At the AM05 level, the (010) surface of TiNbMoCo (Imm2) (4.3 Å film) (remark: doubtful: it includes the strain energy of another functional's geometry) shows a specific surface energy of 2.32 J/m². According to WC, the (110) surface of Sc3Ru2Ni (P4/mmm) (6.7 Å film) has a work function of 3.79 eV. At the WC level, ordered Mg₁.₅Zn₁.₅La(11-20) (R3m) (12.5 Å film) shows a work function of 2.73 eV. According to DD-RSH-CAM, Li2SrSnSe4 (I-42m) has a theoretical largest gap near EF of 3.234 eV and a theoretical energy gap between occupied and unoccupied states of 3.234 eV. At the MS0 level, Li2RaGeTeSe3 (Cm) (remark: doubtful: it includes the strain energy of another functional's geometry) shows a ΔEf of -1.15 eV/atom. According to HSE06, neutral Va_Sn in SrSn₂Te₃ (P-3m1) (24-atom cell, from the pure elements) (remark: doubtful: it includes the strain energy of another functional's geometry) has a defect formation enthalpy ΔHf of 1.56 eV. At the PBEsol+SOC level, CmO₂(111) (Fm-3m) (9.3 Å film) (remark: doubtful) shows a work function of 5.37 eV. According to r2SCAN, HfCuSi₂(100) (P4/nmm) (5.5 Å film) has an electronic DOS in a window of about ±0.2 eV centered on the Fermi energy of 0.507 states/eV per atom. At the r2SCAN level, ZrW₂CrN₂ (P4mm) shows a volume per atom of 12.0 Å3/atom. According to r2SCAN, the (110) surface of Ta4WCr (P4/mmm) (4.5 Å film) has a specific surface energy of 2.82 J/m². According to LDA, Ni substituting for Rh in YRhAl4Ge2 (R-3m) (1 in 4) has an electronic DOS in a window of about ±0.4 eV centered on the Fermi energy of 0.267 states/eV per atom. At the PBEsol level, Ag₉Cu (P4/mmm) shows a volume per atom of 16.1 Å3/atom. At the r2SCAN level, Hf₄TaN₄(001) (I4/m) (9.1 Å film) shows an electronic DOS in a window of about ±0.2 eV centered on the Fermi energy of 0.279 states/eV per atom. According to PBEsol, PdNiAuIn₂(11-20) (P3m1) (4.4 Å film) has a specific surface energy of 1.00 J/m². At the PET-MAD-S 1.6 (machine-learned potential) level, the (10-10) surface of YCuIn (P-62m) (19.3 Å film) shows a specific surface energy of 1.42 J/m². At the r²SCAN+rVV10 level, Zn substituting for Mo in MoO3-II (P21/m) (25% Zn) shows a cell length a of 3.935 Å, a lattice constant b of 3.673 Å, a lattice constant c of 7.175 Å, a mean distance between the dopant and its 4 nearest neighbours of 2.011 Å and a relative change in volume per atom of 0.900 %. According to PBEsol, a (001)-oriented film of Pt₅Ni₄ (about 8 Å thick ({210} on the underlying cubic axes), with Cu for the outermost Ni) has an electronic DOS in a window of about ±0.2 eV centered on the Fermi energy of 1.438 states/eV per atom, a near-EF spin polarization of -27.67 % and a largest local magnetic moment (spin contribution) of 0.620 μ_B. At the PBEsol level, TiAg₂ (P6/mmm) (remark: without LO-TO splitting) shows a highest phonon wavenumber at q = 0 (without LO–TO splitting) of 199 cm⁻¹. According to HSE06, LiCrGe₂O₆(010) (C2/c) (8.5 Å film) has a theoretical energy gap of 3.35 eV. At the r2SCAN level, neutral Va_F (site 3 of 3) in cryolite (Na₃AlF₆) (40-atom cell, from the pure elements) shows a defect formation enthalpy ΔHf of 7.10 eV. At the HSE12s level, the (100) surface of Ti3CN2 (P4/nmm) (6.0 Å film) shows an electronic DOS in a window of about ±0.2 eV centered on the Fermi energy of 0.379 states/eV per atom. At the HSE06 level, MgS₂(001) (Pa-3) (9.1 Å film) shows an average nearest-neighbor distance ⟨dNN⟩ of 2.228 Å, a slab thickness d between the centres of the outermost atoms of 7.452 Å and a shortest interatomic distance of 2.067 Å. According to HSE06, the (110) surface of Cs5H4Br (C2/m) (13.0 Å film) has a theoretical energy gap of 2.90 eV. According to PET-OMat-S (machine-learned potential), Fe₂Sb₃ (R-3c) has a lowest ω_opt(Γ) (< 0 if imaginary) of 74.01 cm⁻¹. At the r2SCAN level, Cl_O (site 2 of 2) in trirutile Ta₂VO₆ (1 in 24) (remark: not the ground state) shows a cell length a of 4.824 Å, a lattice constant c of 9.144 Å, a mean distance between the dopant and its 3 nearest neighbours of 2.400 Å and a relative change in volume per atom of 2.530 %. At the MACE-MPA-0 (machine-learned potential) level, B_C in Mo₂GaC MAX phase (1 in 8) shows a substitution energy E_sub of -0.52 eV. At the rev-vdW-DF2 level, AsP₅ (Cm) shows a ΔEf of 0.03 eV/atom. At the PBEsol level, PuOs₂Si₂ (I4/mmm) shows a ΔEf of -0.61 eV/atom. According to HSE06, PdNi3In6 (P3m1) has an electronic DOS in a window of about ±0.4 eV centered on the Fermi energy of 0.264 states/eV per atom. According to HSE06, ordered Cu₃VS₂Te₁.₅Se₀.₅ (Cm) (remark: doubtful: it includes the strain energy of another functional's geometry) has a ΔE_mix vs. Cmm2 Cu₃VS₂Te₂ and Cmm2 Cu₃VS₂Se₂ of 0.378 meV atom⁻¹. According to r²SCAN+D3(BJ)-ATM, P_O (site 2 of 4) in ScTaO₄ (Pmn2₁) (1 in 16) has a theoretical energy gap between occupied and unoccupied states of 1.163 eV. At the HSE12 level, WO3 (P4/nmm) shows a theoretical energy gap of 2.11 eV. Measurements on WO3 (γ, monoclinic I) find a band gap of 2.6 eV (298 K).